| Formula | Symmetry | Case | Method | Remark | Result |
|---|---|---|---|---|---|
| ordered Na0.5Li0.5S | P3m1 | (0001) in-plane biaxial strain of -1.5% | PBEsol | - | strain normal to the (0001) plane 0.532 % |
| Ba3O6Y2 | I4/mmm | - | PBEsol | - | energy of formation -3.03 eV per atom |
| Pt6Si2Ti | P-6 | - | r²SCAN | - | density 15.68 g/cm³; mean distance to the nearest neighbour 2.489 Å; lattice constant a 6.678 Å; lattice constant c 3.494 Å; mean distance from the Ti site to its 3 nearest neighbours 2.491 Å |
| BiSbS3 | - | sheet, +1.5% biaxial strain in its plane | PBE | - | calculated band gap 0.72 eV |
| ordered Ti0.5Zr0.5S2 | P-3m1 | (0001) in-plane biaxial strain of +1.2% | r2SCAN+D3(BJ) | - | volume 21.3 Å³ per atom |
| ordered Ti2Ge0.5Si0.5 | P-6m2 | - | PET-OMat-S (machine-learned potential) | - | volume 15.5 Å³ per atom |
| ordered Cd0.25Zn0.75O | P3m1 | - | LAK | doubtful: it includes the strain energy of another functional's geometry | energy of formation -1.64 eV per atom |
| InGaPSb | P3m1 | -2.4% biaxial strain in the (0001) plane | r²SCAN | - | calculated band gap 0.41 eV |
| HfSi2W | P4/mmm | - | PBE | - | density of states within about 0.2 eV of the Fermi level 0.617 states/eV per atom; mean Fermi velocity 3.869 10⁵ m/s |
| YIn3Al2N6 | Cm | - | PBE | - | mean distance from the In site to its 6 nearest neighbours 2.584 Å |
| AlGa2Sb3 | P3m1 | - | B3LYP | - | calculated band gap 1.31 eV |
| CsCl-type HgLi | - | - | r2SCAN+D3(BJ) | - | density of states within about 0.2 eV of the Fermi level 0.280 states/eV per atom; mean Fermi velocity 12.83 10⁵ m/s; shear modulus (Hill average) 22.25 GPa; Young's modulus (Hill average) 56.53 GPa; elastic constant C11 56.85 GPa; elastic constant C12 33.13 GPa |